According to DFT (r2SCAN), an In atom (bonded to 4 O and 1 H; to 5 O without the defect; 1.96 Å from the defect) at interstitial H (charge -1; as H on metal; nearest metals Zn at 1.6 Å, In at 2.0 Å, Zn at 2.5 Å, Zn at 2.5 Å and Ga at 3.0 Å) in amorphous InGaZnO4 (remark: such values missed their lab check, which had only other elements; a learned potential made the glass; usually not the lowest form at this charge) has a quadrupole coupling C_Q of ¹¹⁵In of 261 MHz and a field-gradient asymmetry η of 0.30.
According to LAK on r²SCAN geometries, an In atom (neighbours O at 2.05, 2.08, 2.16, 2.22 and 2.25 Å; nearest metal Zn at 3.02 Å; 2.57 Å from the defect) at interstitial H (charge +1; as a hydroxyl; nearest metals In at 2.6 Å, Ga at 2.6 Å, In at 2.6 Å, Ga at 2.6 Å and In at 2.9 Å) in amorphous phase of In-Ga-Zn-O with 2:1:1 cation stoichiometry (remark: such values missed their lab check, which had only other elements; a learned potential made the glass; includes a lasting rearrangement of the glass; the sign means little, as η is near 1) has a quadrupole coupling C_Q of ¹¹⁵In of -312 MHz and a field-gradient asymmetry η of 0.96.
At the r²SCAN with semicore states level, an In atom (bonded to 5 O at 2.09 to 2.25 Å) in amorphous In-Ga mixed oxide with a molar In-to-Ga ratio of 3:1 (defect-free, quenched sample 1) (remark: such values missed their lab check, which had only other elements; a learned potential made the glass) shows a quadrupole coupling C_Q of ¹¹⁵In of 187 MHz.
According to LAK on r²SCAN geometries, an In atom (bonded to 5 O; 3.04 Å from the defect) at interstitial H (charge -1; as H on metal; nearest metals In at 1.8 Å, In at 1.9 Å, Zn at 2.9 Å, In at 3.0 Å and Zn at 3.4 Å) in amorphous In-Zn oxide (In:Zn = 2:1) (remark: such values missed their lab check, which had only other elements; a learned potential made the glass; usually not the lowest form at this charge) has a quadrupole coupling C_Q of ¹¹⁵In of 107 MHz.
At the r²SCAN with semicore states level, an In atom (bonded to 5 O at 2.02 to 2.49 Å) in amorphous In2O3 (a-In2O3) (defect-free, quenched sample 1) (remark: such values missed their lab check, which had only other elements; a learned potential made the glass) shows a quadrupole coupling C_Q of ¹¹⁵In of -247 MHz.
According to DFT (r2SCAN), an In atom (with a share of the trapped electrons; neighbours O at 2.14, 2.20, 2.27 and 2.35 Å; nearest metal Zn at 2.58 Å; 3.4 Å from the defect) at an O vacancy holding one H (charge -1; as H on metal; the missing O was bonded to 1 In, 1 Ga and 1 Zn; nearest metals Ga at 2.1 Å, Zn at 2.3 Å, Zn at 3.1 Å, In at 3.4 Å and Zn at 3.5 Å) in amorphous phase of In-Ga-Zn-O with 1:3:6 cation stoichiometry (remark: such values missed their lab check, which had only other elements; a learned potential made the glass; it may ionize in a larger cell; metals trap two of the electrons, and in HSE06 such forms are almost never as stable as charge +1) has a quadrupole coupling C_Q of ¹¹⁵In of 227 MHz and a field-gradient asymmetry η of 0.39.
According to DFT (r2SCAN), an In atom (bonded to 5 O; to 6 O without the defect; 2.45 Å from the defect) at an O vacancy holding two H (charge +2; as one H on metal and a hydroxyl; the missing O was bonded to 2 In and 2 Zn; nearest metals In at 2.0 Å, Zn at 2.2 Å, In at 2.4 Å, Zn at 2.7 Å and Zn at 3.1 Å) in amorphous In-Ga-Zn oxide (In:Ga:Zn = 3:1:1) (remark: such values missed their lab check, which had only other elements; a learned potential made the glass) has a quadrupole coupling C_Q of ¹¹⁵In of 296 MHz and a field-gradient asymmetry η of 0.41.
According to LAK on r²SCAN geometries, an In atom (bonded to 5 O; 3.22 Å from the defect) at an O vacancy holding two H (charge +2; as one H on metal and a hydroxyl; the missing O was bonded to 3 In and 1 Zn; nearest metals In at 2.1 Å, In at 2.1 Å, In at 2.6 Å, Zn at 2.7 Å and In at 3.6 Å) in amorphous In-Ga-Zn oxide (In:Ga:Zn = 5:1:3) (remark: such values missed their lab check, which had only other elements; a learned potential made the glass; includes a lasting rearrangement of the glass) has a quadrupole coupling C_Q of ¹¹⁵In of 338 MHz.
According to DFT (r2SCAN), an In atom (bonded to 6 O; 3.51 Å from the defect) at an O vacancy holding two H (charge 0; as two H on metals; the missing O was bonded to 1 In, 1 Ga and 1 Zn; nearest metals Zn at 1.9 Å, Ga at 1.9 Å, In at 2.3 Å, Zn at 3.4 Å and Zn at 3.5 Å) in amorphous In-Ga-Zn oxide (In:Ga:Zn = 5:1:6) (remark: such values missed their lab check, which had only other elements; a learned potential made the glass) has a quadrupole coupling C_Q of ¹¹⁵In of 234 MHz and a field-gradient asymmetry η of 0.44.
According to LAK on r²SCAN geometries, an In atom (bonded to 6 O; 3.89 Å from the defect) at an O vacancy holding two H (charge 0; as two H on metals; the missing O was bonded to 3 In; nearest metals In at 1.7 Å, In at 2.3 Å, In at 2.3 Å, In at 3.1 Å and In at 3.6 Å) in amorphous phase of In-Ga-Zn-O with 10:1:1 cation stoichiometry (remark: such values missed their lab check, which had only other elements; a learned potential made the glass) has a quadrupole coupling C_Q of ¹¹⁵In of 201 MHz.
At the LAK on r²SCAN geometries level, an In atom (bonded to 5 O and 1 H; to 6 O without the defect; 2.28 Å from the defect) at an O vacancy holding one H (charge +1; as H on metal; the missing O was bonded to 1 In, 1 Ga and 2 Zn; nearest metals Zn at 1.9 Å, Zn at 1.9 Å, In at 2.3 Å, Ga at 2.9 Å and Ga at 3.6 Å) in amorphous phase of In-Ga-Zn-O with 1:1:2 cation stoichiometry (remark: such values missed their lab check, which had only other elements; a learned potential made the glass) shows a quadrupole coupling C_Q of ¹¹⁵In of -382 MHz.
According to DFT (r2SCAN), an In atom (bonded to 5 O; 3.63 Å from the defect) at interstitial H (charge +1; as a hydroxyl; nearest metals Zn at 2.5 Å, Zn at 2.7 Å, Ga at 2.8 Å, In at 2.8 Å and In at 2.9 Å) in amorphous phase of In-Ga-Zn-O with 2:2:1 cation stoichiometry (remark: such values missed their lab check, which had only other elements; a learned potential made the glass) has a quadrupole coupling C_Q of ¹¹⁵In of 113 MHz and a field-gradient asymmetry η of 0.71.